DFT results

- CH₃C(CH₃)CH₃* on N/Ti-terminated TiN(100): rev-vdW-DF2 shortest interfacial C–Ti bond, adsorbate C to surface Ti 2.26 angstrom, d(C–C) in the adsorbate 1.53 angstrom
- SiH₃(NiPr₂) adsorbed on a bare TiSi₂ (C54) (001) slab, coverage 0.64 per nm², intact: r2SCAN+rVV10 (remark: the thin slab distorts; the surface is metastable, as it has a lower form; a bond of the surface opens) closest bonding distance of adsorbate C to surface Ti 2.67 angstrom, closest bonding distance of adsorbate Si to surface Ti 2.62 angstrom, closest bonding distance of adsorbate H to surface Ti 1.84 angstrom, maximum adsorption-induced Si–H bond length change 0.213 angstrom, maximum adsorption-induced Si–N bond length change 0.029 angstrom, maximum adsorption-induced C–H bond length change 0.016 angstrom